(100) ordered InAs0.2Sb0.8 surface (Imm2, No. 44), 9.1-Å-thick slab by HISS → electron affinity 3.67 eV
KInS (Cmcm), (001) surface, 12.0 Å film by HISS → electron affinity 2.70 eV